Formula & Symmetry & Functional & Result \\
\hline
triclinic GeN8SiSn2Zn4 & P1 & r²SCAN & hole mass (harmonic mean over directions) 0.522 m_e; energy of mixing from Zn2SnSiN4 and Zn2SnGeN4 in the Pc structure 2.447 meV/atom \\
NbSeSBr2 & C2/m & r²SCAN & hole mass (harmonic mean over directions) 1.819 m_e \\